First-principles data

cubic perovskite SrFeO3 [Pm-3m], parallel spins | GGA-PBEsol | highest spin magnetic moment among all atomic sites: 2.665 μ_B | electronic density of states near the Fermi level (within about 0.4 eV): 0.250 states/eV per atom | spin polarisation near the Fermi level: -35.52 % [experimental value: SrFeO3 (cubic perovskite, Pm-3m): ordered moment = 2.7 μB (for Fe, spiral order, near-stoichiometric oxygen)]
Cu6Ge [R-3m] | GGA-PBEsol | electronic density of states near the Fermi level (within about 0.2 eV): 0.288 states/eV per atom
Sc6WO12 [R-3] | revTPSS | computed smallest direct gap: 3.419 eV
SrMn2O8 [P-3m1] | rVV10 | cell volume per atom: 15.4 Å³ per atom
Mn2Co3 [R-3m] | PET-OMat-S (machine-learned potential) | elastic stiffness c44: 76.69 GPa | ν (Hill average): 0.233 | aggregate compressional wave velocity V_P: 5.480 km/s | transverse wave speed c_T in a polycrystalline solid: 3.232 km/s | θ_D from elastic constants: 468.1 K
ordered Zn0.2Cd0.8S0.8Se0.2 [P1] | HSE | cell volume per atom: 24.9 Å³ per atom
C14H4S12 [P-1], (010) in-plane biaxial strain of +2.4%, no out-of-plane cell relaxation | r2SCAN+D3(BJ) | strain energy: 2.657 meV per atom | average in-plane stress (tensile positive): 0.849 GPa
S [P-1], at 1 GPa | HSE06+D3(BJ) | computed band gap: 3.20 eV [experimental value: S (Fddd) at ambient pressure: band gap = 2.6 eV (300 K)]
ordered Hf0.5Zr0.25Ti0.25O2 [Pm], under uniaxial strain of +3% in the [001] direction, other dimensions fixed | GGA-PBEsol | harmonic average of the effective mass of holes over crystal directions: 2.902 m0 | strain energy: 7.083 meV per atom | uniaxial normal stress (compression negative): 4.103 GPa
Sc3Cu4 [I4/mmm] | GGA-PBEsol | lowest ω_opt(Γ) (< 0 if imaginary): 92.38 cm⁻¹
Li2InAsI6 [R-3] | GGA-PBEsol | elastic stiffness c13: 7.53 GPa | elastic stiffness c33: 16.03 GPa | elastic stiffness c44: 8.14 GPa | ν (Hill average): 0.243 | aggregate compressional wave velocity V_P: 2.316 km/s | transverse wave speed c_T in a polycrystalline solid: 1.350 km/s
K2CaPbI6 [Fm-3m], constrained to the K2CaPbBr6 lattice | GGA-PBEsol | harmonic average of the effective mass of holes over crystal directions: 0.784 m0 | optical transition energy (median): 5.672 eV
PtCo3Pd [Imm2] | MACE-MPA-0 (machine-learned potential) | G_VRH: 92.93 GPa | Young's modulus (Voigt–Reuss–Hill average): 241.9 GPa | ν (Hill average): 0.302 | aggregate compressional wave velocity V_P: 5.183 km/s | transverse wave speed c_T in a polycrystalline solid: 2.763 km/s | θ_D from elastic constants: 390.3 K
NiAu5Ga2Bi2 [P3m1] | GGA-PBEsol | cell volume per atom: 20.5 Å³ per atom
Ag3SbO4 [C2/c], constrained to the Ag3AsO4 lattice | GGA-PBEsol | computed band gap: 0.00 eV
Ba2SrZr2SnO9 [P-3m1] | evGW@r2SCAN | computed band gap: 6.25 eV
Ba2SrV2O8 [R-3m] | SOGGA (remark: doubtful: it includes the strain energy of another functional's geometry) | formation energy per atom: -2.89 eV per atom
CdSiO3 [R-3] | r²SCAN | formation energy per atom: -2.24 eV per atom [experimental value: CdSiO3 (phase not stated): formation enthalpy = -1189 kJ/mol (298 K)]
ZrPdSi [P-62m] | HSE | electronic density of states near the Fermi level (within about 0.2 eV): 0.307 states/eV per atom
Co3Pt2 [P-3m1], biaxial ε_∥ = -1.5%, (0001) plane | GGA-PBEsol | relative change in the (0001) interplanar spacing: 1.079 %
CaCdPH [P6_3mc] | HSE | computed smallest direct gap: 2.319 eV | harmonic average of the effective mass of holes over crystal directions: 0.658 m0
C6H14N4O4S2 [P-1] | HSE06+D3 | longest O–X distance (X = first-shell neighbor): 1.438 Å
Mn2CSb [P6_3/mmc] | r²SCAN | K_0: 107 GPa
TiGeSe [P4/nmm] | GGA-PBEsol | cell volume per atom: 16.6 Å³ per atom
HfZr2Se6 [P-31c], +2% biaxial strain in the (0001) plane | GLLB-SC | harmonic average of the effective mass of holes over crystal directions: 0.593 m0
L10 RhMn, constrained to the PtMn lattice | WC | electronic density of states near the Fermi level (within about 0.4 eV): 1.345 states/eV per atom | highest spin magnetic moment among all atomic sites: 3.018 μ_B [experimental value: unstrained RhMn (tetragonal CuAu (L1_0) type, P4/mmm): ordered moment = 2.3 μB (for Mn, 77 K, neutron diffraction)]
fcc Ar [Fm-3m], biaxial ε_∥ = +0.8%, (111) plane | HSE06+D3 | a-axis length: 5.567 Å | density: 1.538 g/cm³ | average nearest-neighbour interatomic distance: 3.924 Å | min. Ar–1NN distance: 3.924 Å | longest Ar–X distance (X = first-shell neighbor): 3.949 Å | relative change in the (111) interplanar spacing: -0.195 % [experimental value: unstrained Ar (fcc, Fm-3m): a = 5.31 Å (lower-temperature entry of two), density = 1.771 g/cm³ (0 K)]
TaNb4TiC3 [Cm] | HSE | computed band gap: 0.00 eV
Co5Pd3 [R3m], ferromagnetic order | r²SCAN | electronic density of states near the Fermi level (within about 0.2 eV): 0.842 states/eV per atom | spin polarisation near the Fermi level: -66.77 % | highest spin magnetic moment among all atomic sites: 2.159 μ_B
TiPdAu [I4mm], under uniaxial strain of -3% in the [110] direction, other dimensions fixed | LDA | computed band gap: 0.00 eV
Rh5Ni [P-3m1] | r²SCAN | magnetic moment per atom: 0.22 Bohr magnetons per atom
CuZnInSe3 [Cm] | MACE-MPA-0 (machine-learned potential) | cell volume per atom: 24.8 Å³ per atom